GAM predicts that Cd6 S3 Se2 Te1 (space group P1, no. 1) has a calculated band gap of 0.69 eV.

HSEsol predicts that La6 Mo1 O12 (space group R-3, no. 148) (+0.75% (10-10) biaxial strain) has a calculated band gap of 3.71 eV.

hybrid DFT (HSE06) predicts that LiMgBi (space group P63mc) has a calculated band gap of 0.68 eV. Experiment gives LiMgBi (antifluorite type, F-43m) a band gap of 0.4 eV.

hybrid DFT (HSE06) gives ordered MoSi0.5Ge1.5 (space group Cm, no. 8) a calculated band gap of 0.00 eV.

SCAN gives LaSrMg4 (space group F-43m) a calculated band gap of 0.00 eV.

DFT (PBEsol) predicts that BeZn3Se4 (space group I-42m) has a calculated band gap of 1.83 eV.

DFT (PBEsol) predicts that BaCO3 (space group R3m) (-0.5% biaxial strain in the (0001) plane) has a calculated band gap of 4.49 eV.

DFT (r2SCAN) gives Na2CdZn3AlGaSe8 (space group P1) a calculated band gap of 2.04 eV.

DFT (PBEsol) gives ordered Ge0.625Si0.375 (space group Pm, no. 6) (+1.2% (001) biaxial strain) (remark: doubtful: the gap is so narrow that the bands may be crossed or inverted) a calculated band gap of 0.07 eV.

GW (G0W0@r²SCAN) gives Ba2 La1 O6 Ru1 (space group R-3, no. 148) (remark: not the ground state) a calculated band gap of 1.87 eV.

HISS gives Pt3 Si1 (space group Pm-3m, no. 221) a calculated band gap of 0.00 eV.

DFT (r2SCAN) gives Li1 Rb1 S1 (space group P-6m2, no. 187) a calculated band gap of 2.83 eV.